First-principles data

When Hf2 O8 Sn1 Ti1 [P2, no. 3] is calculated with DFT (r2SCAN), the bulk modulus is 194 GPa.
When NbPt2 [Immm] is calculated with DFT (r2SCAN), the E_form is -0.77 eV atom⁻¹.
When cubic zirconium(IV) nitride is calculated with r2SCAN, with faces that a learned potential relaxed and DFT didn't, the E_form of a 5 nm particle from MLFF-relaxed slabs not re-relaxed in DFT is -1.532 eV atom⁻¹.
When Al1 Lu1 Os1 [Pnma, no. 62] is calculated with DFT (r2SCAN), the computed VBM–CBM gap is 0.00 eV.
We ran r2SCAN+rVV10 on melilite-type Ba₂MgGe₂O₇ and found that its modulus of rigidity is 37 GPa and its Young's modulus E is 97 GPa.
When Mg3 Nb6 O11 [P3̄m1, no. 164] is calculated with G0W0 from r2SCAN, the computed Eg^QP (G₀W₀) is 1.20 eV.
We ran DFT (r2SCAN) on Ga8 Ti3 Zn1 [P4/mmm, no. 123] and found that its mass density is 6.99 g/cm^3, its decomposition energy (negative if stable) is 45 meV atom⁻¹, its cohesion energy is 3.54 eV atom⁻¹ and its density of states at the Fermi level is 0.43 per eV per atom.
We ran DFT (r2SCAN) on PbSn3Mo4O16 [Pm] and found that its atomic volume is 17.6 Å^3/atom.